Computed values

compound & symmetry & case & theory & remark & result \\
\hline
V$_{3}$Co & No. 223 & Ge-for-Co substitution, on 1 of 8 sublattice sites & DFT (r2SCAN) & - & substitution energy E$_{sub}$ -0.46 eV \\
Cs$_{4}$RhO$_{4}$(0 1 0) & No. 12 & 13.2 Å thin film & HISS & - & theoretical band gap 2.79 eV \\
tetragonal SnO & - & C-for-O substitution, on 1 of 16 sublattice sites & rVV10 & - & substitution energy E$_{sub}$ 6.42 eV \\
Pb$_{2}$CdTe$_{3}$(0 0 1) & No. 71 & 19.9 Å thin film & WC & doubtful: it includes the strain energy of another functional's geometry & surface energy 0.40 J m-2 \\
LaFeCN & P4/nmm & (100) surface, 3.6 Å film & DFT-PBEsol & - & surface energy 1.84 J m-2 \\
AgNbSe3 & Cmcm & - & DFT (r2SCAN) & - & volume per atom 21.4 Å^3/atom \\
YCoSn & No. 62 & Pt-for-Co substitution, on 1 of 8 sublattice sites & DFT (r2SCAN) & - & unit-cell edge length a 7.347 Å; lattice parameter b 4.584 Å; unit-cell edge length c 7.587 Å; average of the 10 shortest interatomic distances from the doping site 3.025 Å; lattice volume change on a per-atom basis 5.985 % \\
Sn$_{3}$Ge$_{2}$ & No. 5 & neutral Sn vacancy (site 6 of 6), supercell of 30 atoms & DFT (r2SCAN) & - & density of electronic states g(E) within roughly 0.4 eV on either side of the Fermi level 0.258 states/eV per atom \\
Pt$_{2}$NiAgAl$_{6}$(11$\bar{2}$0) & No. 156 & 6.3 Å thin film & DFT-PBEsol & - & surface energy 1.49 J m-2 \\
Bi$_{5}$SbSe$_{2}$Te$_{7}$ & No. 8 & atomically thin sheet, number of layers: 2 & HISS & - & theoretical min. direct gap 1.042 eV \\
Mg$_{10}$LaPd$_{2}$ & No. 69 & Ca-for-La substitution, on 1 of 4 sublattice sites & DFT (r2SCAN) & - & unit-cell edge length a 5.739 Å; lattice parameter b 13.75 Å; unit-cell edge length c 14.43 Å; average of the 20 shortest interatomic distances from the doping site 3.660 Å; lattice volume change on a per-atom basis -0.076 % \\
Ti2NbRh3 & P4/mmm & (110) surface, 8.2 Å film & r2SCAN+SOC & - & electron work function 4.27 eV \\
SnPt2O6 & C2/m & sheet, 2 layers & HISS+SOC & - & IP 9.01 eV \\
MnNi2Ga3 & P4/mmm & - & DFT (r2SCAN) & - & total magnetic moment per atom 0.54 Bohr magnetons per atom \\
KLaTi$_{2}$O$_{6}$ & No. 12 & F-for-O substitution (4-fold site), on 1 of 18 sublattice sites & DFT (LDA) & doubtful: it includes the strain energy of another functional's geometry & substitution energy E$_{sub}$ 0.74 eV \\
CsLiTeBr$_{4}$Cl$_{2}$ & No. 5 & - & DFT (r2SCAN) & - & G$_{H}$ 4.46 GPa; VRH-averaged elastic modulus E 11.89 GPa; highest Γ-point phonon frequency of the simulation cell 278.7 1/cm; polycrystalline Poisson's ratio ν (Hill average) 0.333; longitudinal sound velocity v$_{l}$ (polycrystalline) 2.329 km/s; polycrystalline shear wave velocity 1.165 km/s \\